First-principles data

lanthanum gallium telluride LaGaTe2 in Pmn2_1
functional: HSE06
calculated electronic band gap: 1.74 eV